Calculated properties

[DFT (PBEsol)] HfV3Bi2 (Cmcm, no. 63) (remark: doubtful: the cell and its end members may not have kept one structure): excess enthalpy over a mechanical mixture of I4/mmm V2Bi and I4/mmm Hf2Bi = 17.41 meV per atom